intermetallic KBaAu2Al2 (Cm)
functional: PET-OMat-S (machine-learned potential)
average volume per atom: 27 Å3/atom